Relaxed structures from a DFT study of the O vacancy at the threading mixed (a+c) dislocation in ZnO (P63mc)

They can include metastable forms and reference structures, such as a clean host or a free molecule. Learned potentials proposed many of the starting structures, and made any amorphous part.

The defect in the dipole's cell (O335Zn336, charge +2), relaxed in r2SCAN:
671
Lattice="19.4025 -19.5811 2.2742 19.1206 19.5811 -3.3933 0 0 10.4225" pbc="T T T"
O 21.893 9.296 -1.97
O 17.077 12.121 -2.024
O 23.54 12.124 -2.004
O 15.55 15.035 -1.973
O 20.328 12.11 -1.945
O 18.857 14.93 -1.842
O 22.109 14.93 -1.838
Zn 28.361 7.492 -1.747
Zn 13.813 10.274 -1.67
Zn 26.724 10.253 -1.614
O 17.587 17.738 -1.63
O 20.834 17.718 -1.625
Zn 15.444 13.078 -1.473
Zn 25.159 7.484 -1.417
Zn 17.017 10.209 -1.441
Zn 23.511 10.259 -1.397
Zn 25.172 13.059 -1.42
Zn 26.898 4.748 -1.322
Zn 18.696 7.413 -1.324
Zn 21.955 7.453 -1.285
Zn 20.276 10.227 -1.343
Zn 18.704 13.018 -1.316
Zn 21.951 13.039 -1.3
Zn 17.232 15.821 -1.187
Zn 20.525 4.66 -1.11
Zn 23.751 4.677 -1.135
Zn 20.502 15.821 -1.143
Zn 28.913 2.131 -0.996
Zn 35.746 0.926 -0.931
Zn 25.767 1.917 -0.863
Zn 19.247 18.618 -0.907
Zn 32.453 1.661 -0.766
Zn 19.363 1.897 -0.832
Zn 22.567 1.897 -0.825
O 11.65 1.884 -0.557
O 32.936 4.788 -0.613
Zn 24.502 -0.895 -0.498
Zn 27.618 -0.866 -0.491
Zn 34.637 3.803 -0.368
Zn 30.277 -0.286 -0.275
O 7.222 4.704 -0.306
Zn 13.009 0.556 -0.243
O 31.666 -4.404 -0.113
Zn 26.557 -3.696 -0.138
O 10.555 4.621 -0.146
O 9.034 7.475 -0.099
Zn 3.65 0.914 0.012
Zn 6.847 0.928 -0.011
Zn 10.026 0.873 -0.026
Zn 17.022 -3.748 0.134
Zn 29.851 -3.556 0.086
O 29.869 4.798 0.082
O 10.697 10.318 0.051
Zn 28.373 -6.441 0.158
Zn 5.593 3.729 0.228
O 12.31 7.382 0.153
O 28.255 7.54 0.22
Zn 8.838 3.708 0.286
O 13.962 4.398 0.333
O 13.866 10.303 0.325
Zn 7.369 6.535 0.419
O 26.652 10.297 0.354
Zn 31.603 -6.35 0.481
Zn 12.13 3.564 0.494
O 15.475 7.356 0.469
O 17.051 10.229 0.547
O 15.492 13.113 0.512
O 12.334 -4.73 0.624
O 33.687 -1.661 0.582
Zn 31.598 4.209 0.561
O 26.875 4.697 0.643
Zn 10.598 6.458 0.587
O 25.123 7.478 0.552
O 20.274 10.243 0.637
O 23.477 10.281 0.577
O 25.107 13.116 0.554
Zn 15.572 -6.573 0.678
Zn 29.924 6.681 0.664
O 18.723 7.4 0.662
O 21.954 7.44 0.692
O 18.706 13.059 0.666
O 21.918 13.082 0.677
O 10.733 -7.495 0.796
O 17.259 4.543 0.761
O 23.763 4.636 0.841
Zn 12.23 9.265 0.784
Zn 28.322 9.402 0.826
O 17.241 15.889 0.799
O 20.471 15.883 0.839
Zn 14.004 -9.345 0.949
Zn 33.268 -3.655 0.877
O 20.547 4.615 0.875
Zn 13.828 6.314 0.92
Zn 14.036 -3.923 1.029
O 35.752 1.002 1.037
O 29.045 1.958 0.97
Zn 13.791 12.179 0.957
O 32.577 1.333 1.142
O 25.837 1.848 1.118
Zn 26.77 6.599 1.111
Zn 15.399 9.251 1.058
Zn 25.114 9.353 1.129
O 19.223 18.689 1.071
O 7.579 -7.473 1.177
Zn 12.412 -6.588 1.212
O 9.282 -4.692 1.193
O 16.173 1.711 1.164
O 19.39 1.824 1.155
O 22.61 1.84 1.159
Zn 28.502 3.843 1.215
Zn 17.079 6.462 1.239
Zn 18.654 9.288 1.236
Zn 17.063 12.09 1.192
Zn 23.553 12.13 1.234
Zn 15.561 14.926 1.243
Zn 15.587 3.616 1.338
Zn 23.578 6.534 1.328
Zn 21.902 9.322 1.264
Zn 20.326 12.099 1.286
Zn 10.811 -9.337 1.408
Zn 35.442 -0.917 1.385
Zn 20.347 6.516 1.366
Zn 18.865 14.881 1.388
Zn 22.108 14.904 1.395
O 6.181 -4.638 1.451
O 11.32 -1.951 1.493
O 14.917 -1.386 1.532
O 18.123 -1.027 1.544
O 21.349 -0.964 1.492
O 24.558 -0.955 1.48
O 27.714 -0.923 1.481
Zn 18.906 3.718 1.543
Zn 25.371 3.737 1.506
O 8.15 -1.827 1.633
O 30.581 -0.508 1.552
Zn 22.167 3.731 1.583
O 34.53 3.88 1.581
Zn 17.646 17.66 1.597
Zn 20.847 17.673 1.602
Zn 9.239 -6.573 1.692
Zn 10.933 -3.838 1.745
O 4.94 -1.836 1.728
Zn 32.48 -0.618 1.739
O 12.967 0.584 1.712
O 23.358 -3.748 1.784
Zn 27.487 1.011 1.836
O 23.357 -14.884 1.947
O 20.137 -3.76 1.853
O 26.624 -3.739 1.851
O 10.044 0.95 1.946
Zn 17.827 0.9 1.911
Zn 21.005 0.944 1.894
Zn 24.226 0.954 1.877
Zn 34.272 1.975 1.882
O 20.139 -14.892 2.043
O 21.908 -6.545 2.027
O 25.151 -6.535 2.007
O 3.663 0.955 1.992
O 6.871 0.979 1.968
Zn 30.745 1.688 1.981
O 21.905 -12.116 2.109
O 25.152 -12.098 2.071
O 23.573 -9.326 2.094
O 26.836 -9.302 2.135
O 28.421 -6.479 2.146
O 16.963 -3.887 2.095
Zn 7.809 -3.715 2.068
O 29.942 -3.644 2.089
Zn 14.852 0.626 2.082
O 20.346 -9.34 2.207
O 18.694 -6.592 2.219
Zn 4.614 -3.725 2.209
Zn 22.955 -1.854 2.213
Zn 26.142 -1.845 2.24
O 5.609 3.777 2.212
Zn 19.847 -18.688 2.342
O 16.996 -14.823 2.282
O 18.702 -12.089 2.297
Zn 19.762 -1.86 2.263
Zn 29.303 -1.781 2.302
Zn 13.04 -1.454 2.315
Zn 9.815 -0.975 2.321
O 8.878 3.777 2.275
Zn 16.579 -1.976 2.355
Zn 6.573 -0.924 2.405
O 31.391 3.696 2.355
O 7.386 6.577 2.402
Zn 21.779 -15.879 2.542
O 17.12 -9.328 2.488
O 31.672 -6.321 2.482
Zn 21.763 -4.646 2.52
Zn 24.974 -4.637 2.503
Zn 3.345 -0.942 2.456
O 12.212 3.671 2.497
O 15.486 -6.549 2.643
Zn 28.258 -4.579 2.646
O 10.638 6.5 2.574
O 29.859 6.535 2.63
Zn 18.605 -15.899 2.692
Zn 23.544 -13.058 2.67
O 15.504 -12.067 2.65
Zn 25.203 -10.24 2.725
Zn 23.534 -7.447 2.672
Zn 26.772 -7.418 2.716
Zn 18.627 -4.692 2.697
Zn 11.729 1.736 2.662
Zn 2.08 1.851 2.726
Zn 5.281 1.879 2.686
Zn 8.489 1.87 2.692
Zn 33.104 4.656 2.695
Zn 20.337 -13.073 2.781
Zn 21.986 -10.265 2.769
Zn 28.439 -10.237 2.827
Zn 20.35 -7.467 2.789
O 12.27 9.276 2.78
O 28.256 9.321 2.792
O 13.919 -9.309 2.915
Zn 30.022 -7.372 2.921
O 13.84 -3.671 2.884
O 33.391 -3.564 2.864
Zn 7.241 4.671 2.919
O 13.882 6.317 2.923
Zn 18.789 -10.244 2.969
O 13.843 12.183 2.958
Zn 17.176 -13.018 3.057
Zn 17.165 -7.459 3.086
Zn 31.568 -4.423 3.083
Zn 10.537 4.573 3.065
O 26.71 6.509 3.08
Zn 9.006 7.462 3.12
O 15.438 9.239 3.055
O 25.079 9.307 3.099
O 12.321 -12.052 3.151
O 12.324 -6.509 3.181
Zn 15.498 -4.656 3.184
O 28.392 3.687 3.184
O 17.115 6.424 3.229
O 18.674 9.27 3.221
O 21.895 9.293 3.241
O 17.094 12.095 3.184
O 23.544 12.121 3.207
O 15.588 14.965 3.247
Zn 15.603 -10.22 3.329
O 15.653 3.54 3.345
O 20.348 6.47 3.347
O 23.547 6.472 3.303
Zn 10.648 10.307 3.265
O 20.335 12.102 3.267
O 10.728 -9.284 3.376
O 35.453 -0.853 3.359
Zn 30.042 4.742 3.359
Zn 12.242 7.36 3.361
O 18.875 14.911 3.376
O 22.118 14.923 3.374
Zn 14.023 -12.935 3.521
O 25.315 3.645 3.481
O 18.919 3.652 3.534
Zn 13.846 4.391 3.513
Zn 28.353 7.503 3.473
Zn 13.811 10.263 3.541
Zn 14 -7.456 3.552
O 22.143 3.657 3.565
Zn 26.721 10.257 3.599
O 17.68 17.708 3.586
O 20.873 17.707 3.585
O 9.152 -6.503 3.66
O 10.794 -3.704 3.709
O 32.462 -0.588 3.736
Zn 15.414 7.338 3.682
Zn 15.457 13.033 3.735
Zn 12.408 -10.193 3.787
O 27.411 0.906 3.83
Zn 25.155 7.484 3.795
Zn 17.022 10.192 3.771
Zn 23.511 10.258 3.815
Zn 25.173 13.059 3.793
Zn 12.502 -4.67 3.873
Zn 33.875 -1.915 3.856
O 17.792 0.828 3.888
O 20.968 0.865 3.875
O 24.171 0.866 3.86
O 30.661 1.417 3.938
O 34.256 2.107 3.855
Zn 26.895 4.741 3.882
Zn 18.697 7.406 3.888
Zn 21.954 7.45 3.926
Zn 20.277 10.221 3.869
Zn 18.709 13.005 3.896
Zn 21.954 13.035 3.912
Zn 10.831 -7.44 4.043
O 7.717 -3.635 4.04
O 14.775 0.572 4.042
Zn 17.217 4.593 3.97
Zn 17.243 15.808 4.008
Zn 20.523 4.657 4.101
Zn 23.746 4.677 4.079
Zn 20.51 15.816 4.065
O 4.553 -3.658 4.186
O 19.72 -1.935 4.241
O 22.927 -1.922 4.193
O 26.141 -1.911 4.222
O 19.847 -18.643 4.321
O 16.586 -2.104 4.332
O 29.319 -1.858 4.288
O 12.957 -1.323 4.279
O 9.724 -0.882 4.307
Zn 35.775 0.894 4.254
Zn 32.582 1.361 4.331
Zn 25.765 1.91 4.336
Zn 28.875 2.123 4.297
Zn 19.302 18.615 4.305
Zn 7.619 -7.448 4.423
Zn 9.318 -4.714 4.441
O 3.295 -0.873 4.436
O 6.5 -0.847 4.386
Zn 16.154 1.844 4.373
Zn 19.362 1.896 4.379
Zn 22.566 1.896 4.385
O 21.773 -15.836 4.52
O 21.71 -4.691 4.496
O 24.962 -4.669 4.485
Zn 30.597 -0.478 4.508
O 23.536 -13.022 4.648
O 23.512 -7.452 4.649
O 28.296 -4.597 4.643
O 32.927 4.755 4.634
O 18.567 -15.839 4.665
O 21.953 -10.25 4.743
O 25.204 -10.218 4.705
O 26.791 -7.413 4.703
O 18.533 -4.757 4.664
Zn 6.182 -4.654 4.691
Zn 11.242 -2.072 4.735
Zn 21.322 -0.895 4.721
Zn 24.516 -0.893 4.715
O 2.024 1.911 4.703
O 5.234 1.938 4.664
O 8.45 1.939 4.672
O 11.652 1.884 4.654
O 20.3 -13.04 4.755
O 28.467 -10.214 4.815
O 20.286 -7.485 4.758
Zn 14.887 -1.306 4.763
Zn 18.104 -0.917 4.767
Zn 27.672 -0.834 4.772
O 18.722 -10.247 4.937
O 30.076 -7.364 4.92
Zn 8.12 -1.876 4.863
Zn 34.64 3.777 4.858
O 7.224 4.705 4.905
O 17.097 -13.001 5.021
Zn 23.327 -3.692 5.012
Zn 4.927 -1.872 4.958
Zn 13.01 0.556 4.968
Zn 18.303 -17.735 5.116
O 17.065 -7.508 5.053
O 15.338 -4.77 5.14
O 31.685 -4.408 5.108
Zn 20.131 -3.683 5.086
Zn 26.57 -3.685 5.058
O 10.556 4.621 5.065
O 9.034 7.476 5.112
Zn 23.402 -14.915 5.181
Zn 25.126 -6.494 5.238
Zn 3.657 0.912 5.222
Zn 6.85 0.928 5.2
Zn 10.028 0.873 5.186
Zn 20.214 -14.926 5.283
Zn 21.943 -12.118 5.348
Zn 25.158 -12.102 5.302
O 15.502 -10.273 5.294
Zn 23.578 -9.302 5.328
Zn 21.908 -6.495 5.263
Zn 17.023 -3.748 5.345
Zn 29.852 -3.566 5.306
O 29.894 4.76 5.322
O 10.697 10.319 5.262
Zn 20.38 -9.315 5.449
Zn 26.813 -9.287 5.362
Zn 28.372 -6.45 5.376
Zn 5.594 3.73 5.438
O 12.311 7.381 5.364
O 28.271 7.524 5.438
Zn 17.102 -14.879 5.535
O 13.888 -13.064 5.483
Zn 18.77 -12.101 5.544
O 13.888 -7.517 5.516
Zn 18.727 -6.537 5.465
Zn 8.839 3.708 5.497
O 13.963 4.399 5.544
O 13.865 10.302 5.536
Zn 7.369 6.535 5.631
O 26.656 10.292 5.567
Zn 17.182 -9.336 5.735
Zn 31.606 -6.362 5.685
Zn 12.13 3.564 5.705
Zn 31.591 4.016 5.744
O 15.475 7.356 5.681
O 15.486 13.107 5.727
O 12.315 -10.268 5.751
O 12.334 -4.731 5.835
Zn 10.598 6.459 5.798
O 25.126 7.477 5.764
O 17.051 10.229 5.76
O 20.273 10.247 5.85
O 23.477 10.282 5.789
O 25.107 13.115 5.766
Zn 15.582 -12.119 5.903
Zn 15.572 -6.574 5.89
O 33.973 -1.845 5.873
O 26.88 4.69 5.851
Zn 29.942 6.651 5.875
O 18.724 7.401 5.875
O 21.954 7.442 5.904
O 18.697 13.068 5.881
O 21.914 13.086 5.89
O 10.733 -7.495 6.008
O 17.259 4.543 5.973
Zn 12.229 9.264 5.997
Zn 28.326 9.391 6.037
O 17.212 15.914 6.007
O 20.46 15.891 6.05
Zn 33.32 -3.73 6.082
O 20.546 4.615 6.087
O 23.763 4.637 6.055
Zn 13.828 6.314 6.132
Zn 14.003 -9.345 6.162
Zn 14.036 -3.924 6.239
O 35.785 0.982 6.245
Zn 13.783 12.174 6.174
Zn 32.592 -0.7 6.325
O 32.655 1.27 6.333
O 25.823 1.844 6.323
O 29.007 1.946 6.268
Zn 26.773 6.593 6.316
Zn 15.398 9.25 6.271
Zn 25.115 9.352 6.34
O 19.193 18.696 6.287
Zn 12.422 -12.094 6.392
O 7.58 -7.471 6.388
Zn 12.413 -6.588 6.425
O 9.284 -4.692 6.405
O 16.173 1.711 6.375
O 19.389 1.824 6.366
O 22.606 1.84 6.37
Zn 28.5 3.836 6.443
Zn 18.655 9.288 6.449
Zn 17.063 12.087 6.409
Zn 23.55 12.133 6.446
Zn 15.587 3.616 6.549
Zn 17.079 6.462 6.451
Zn 23.579 6.536 6.54
Zn 21.901 9.324 6.475
Zn 20.32 12.105 6.497
Zn 15.56 14.903 6.455
Zn 10.812 -9.337 6.621
Zn 35.577 -0.93 6.627
O 30.741 -0.6 6.553
Zn 20.348 6.517 6.579
Zn 18.849 14.895 6.592
Zn 22.099 14.911 6.605
O 6.185 -4.639 6.662
O 11.323 -1.952 6.705
O 14.919 -1.386 6.743
O 21.353 -0.965 6.704
O 24.57 -0.956 6.695
O 27.765 -0.925 6.743
Zn 25.372 3.736 6.714
O 8.157 -1.828 6.844
O 18.125 -1.027 6.755
Zn 18.905 3.719 6.755
Zn 22.166 3.731 6.794
O 34.55 3.854 6.811
Zn 17.626 17.674 6.817
Zn 20.832 17.68 6.817
Zn 9.24 -6.573 6.904
O 4.955 -1.839 6.939
O 12.968 0.584 6.924
Zn 10.934 -3.838 6.956
O 23.358 -3.75 6.995
O 26.621 -3.748 7.049
Zn 30.759 1.464 7.041
O 18.234 -17.671 7.088
O 20.136 -3.761 7.064
Zn 17.827 0.9 7.122
Zn 21.002 0.943 7.105
Zn 24.217 0.951 7.09
Zn 27.449 0.998 7.062
Zn 34.298 1.948 7.102
O 23.359 -14.883 7.158
O 21.906 -6.546 7.239
O 25.15 -6.536 7.218
O 10.047 0.95 7.158
O 3.675 0.955 7.204
O 6.877 0.979 7.179
O 20.141 -14.89 7.253
O 21.904 -12.115 7.321
O 25.152 -12.097 7.282
O 23.573 -9.326 7.304
O 26.837 -9.299 7.347
O 16.963 -3.888 7.306
Zn 7.811 -3.715 7.279
O 29.943 -3.629 7.308
Zn 14.852 0.626 7.293
O 20.344 -9.341 7.418
O 18.692 -6.594 7.431
O 28.423 -6.47 7.364
Zn 4.618 -3.725 7.42
Zn 22.962 -1.855 7.422
Zn 26.163 -1.856 7.428
O 5.614 3.778 7.423
O 16.992 -14.826 7.497
O 18.698 -12.09 7.51
Zn 19.765 -1.861 7.473
Zn 29.436 -1.71 7.492
Zn 13.042 -1.456 7.527
Zn 9.819 -0.975 7.532
O 8.88 3.779 7.487
Zn 19.864 -18.699 7.552
Zn 16.581 -1.976 7.566
Zn 6.582 -0.924 7.618
O 31.42 3.598 7.587
O 7.388 6.579 7.613
O 17.114 -9.333 7.701
O 31.674 -6.323 7.687
Zn 21.762 -4.647 7.732
Zn 24.975 -4.637 7.714
Zn 3.368 -0.941 7.671
O 12.214 3.672 7.709
Zn 21.78 -15.879 7.751
O 10.64 6.503 7.785
O 29.873 6.522 7.842
Zn 18.605 -15.898 7.899
Zn 23.543 -13.057 7.88
O 15.489 -12.081 7.866
Zn 25.203 -10.238 7.936
Zn 23.534 -7.447 7.882
Zn 26.773 -7.414 7.927
O 15.484 -6.55 7.854
Zn 18.627 -4.693 7.908
Zn 28.256 -4.56 7.851
Zn 11.731 1.737 7.874
Zn 2.095 1.855 7.938
Zn 5.289 1.881 7.898
Zn 8.493 1.871 7.904
Zn 33.086 4.654 7.857
Zn 20.335 -13.072 7.992
Zn 21.985 -10.265 7.98
Zn 28.439 -10.237 8.038
Zn 20.349 -7.468 8
O 12.273 9.282 7.992
O 28.259 9.315 8.003
O 13.916 -9.311 8.127
Zn 30.021 -7.373 8.131
O 13.839 -3.671 8.094
O 33.354 -3.544 8.105
Zn 7.244 4.673 8.13
O 13.883 6.321 8.135
Zn 18.787 -10.245 8.18
O 13.843 12.199 8.173
Zn 17.17 -13.021 8.266
Zn 17.162 -7.463 8.297
Zn 31.533 -4.434 8.292
Zn 10.539 4.575 8.276
O 26.712 6.508 8.286
Zn 9.008 7.465 8.332
O 15.438 9.246 8.266
O 25.078 9.308 8.31
O 12.318 -12.058 8.357
O 12.323 -6.51 8.393
Zn 15.496 -4.657 8.396
O 28.407 3.706 8.408
O 17.116 6.428 8.441
O 18.668 9.279 8.433
Zn 15.597 -10.232 8.539
Zn 30.087 4.721 8.537
O 23.549 6.474 8.515
Zn 10.649 10.313 8.477
O 10.729 -9.287 8.588
O 35.359 -0.827 8.605
O 15.654 3.542 8.556
O 20.348 6.474 8.559
Zn 12.244 7.365 8.573
Zn 14.004 -12.968 8.732
O 25.324 3.645 8.69
O 18.92 3.654 8.745
Zn 13.847 4.394 8.724
Zn 13.999 -7.458 8.764
O 22.146 3.658 8.776
O 9.152 -6.504 8.872
O 10.793 -3.704 8.921
Zn 15.415 7.344 8.893
Zn 12.407 -10.202 8.997
O 30.719 1.207 9.049
Zn 12.501 -4.67 9.084
Zn 33.952 -2.022 9.101
O 17.792 0.829 9.1
O 20.969 0.867 9.086
O 24.177 0.869 9.075
O 27.421 0.91 9.055
O 34.182 2.089 9.085
Zn 17.218 4.596 9.181
Zn 10.83 -7.443 9.254
O 7.715 -3.634 9.252
O 14.774 0.573 9.254
O 4.548 -3.656 9.398
O 22.918 -1.924 9.402
O 26.109 -1.939 9.412
O 19.87 -18.645 9.535
O 16.585 -2.103 9.543
O 19.717 -1.935 9.452
O 29.374 -1.808 9.489
O 12.956 -1.323 9.491
O 9.722 -0.883 9.519
Zn 7.619 -7.451 9.634
O 6.495 -0.847 9.598
Zn 16.154 1.846 9.584
O 21.78 -15.833 9.731
Zn 9.316 -4.714 9.652
O 21.708 -4.692 9.707
O 24.956 -4.676 9.698
O 3.282 -0.872 9.651
O 18.578 -15.839 9.875
O 23.539 -13.02 9.858
O 25.206 -10.216 9.916
O 23.51 -7.455 9.859
O 26.793 -7.41 9.913
O 18.532 -4.756 9.875
Zn 6.179 -4.653 9.902
O 28.292 -4.58 9.851
Zn 11.241 -2.072 9.946
Zn 21.317 -0.895 9.932
O 2.013 1.911 9.916
O 5.229 1.937 9.877
O 8.448 1.939 9.883
O 20.302 -13.039 9.966
O 21.954 -10.25 9.954
O 28.469 -10.212 10.027
O 20.286 -7.485 9.969
Zn 14.886 -1.305 9.975
Zn 18.102 -0.916 9.978
O 18.723 -10.246 10.148
O 30.077 -7.358 10.13
Zn 8.116 -1.876 10.075
O 17.101 -13.002 10.231
Zn 23.324 -3.693 10.222
Zn 4.92 -1.87 10.171
Zn 18.322 -17.734 10.318
O 17.065 -7.507 10.264
Zn 20.13 -3.682 10.297
Zn 23.408 -14.913 10.392
Zn 25.123 -6.5 10.449
O 15.338 -4.769 10.351
Zn 20.222 -14.925 10.493
Zn 25.161 -12.1 10.513
O 15.504 -10.271 10.504
Zn 23.578 -9.304 10.54
Zn 21.908 -6.496 10.474
Zn 21.945 -12.117 10.559
Zn 26.815 -9.284 10.573
Zn 17.113 -14.878 10.741
O 13.892 -13.059 10.695
Zn 20.381 -9.315 10.66
O 13.888 -7.516 10.728
Zn 18.728 -6.536 10.675
Zn 18.772 -12.1 10.754
Zn 17.182 -9.335 10.944
O 12.316 -10.269 10.963
Zn 15.586 -12.118 11.108
Zn 12.426 -12.093 11.606
O 18.204 -17.669 12.295
